DFT results

Q: What does HSEsol give for the (010) surface of InSc2BN4 [Cm] (6.9 Å film) (remark: doubtful: the cells may differ in a second way, such as a distortion that only some of them made, so their differences needn't come from the stated change)?
A: The calculated smallest direct gap is 2.636 eV.

Task: estimate the PBE0@PBE result for a (110)-oriented LaSO surface [Cmce] (5.4 Å thin film).
Answer: calculated smallest direct gap 4.096 eV